PBEsol gives TiPdGe(10-10) surface (No. 189) (3.8 Å thin film) (remark: doubtful: it includes the strain energy of another functional's geometry) a surface energy σ of 1.90 J/m^2.

PBE gives barium carbonate(11-20) surface (No. 160) (5.4 Å thin film) a surface energy σ of 0.44 J/m^2.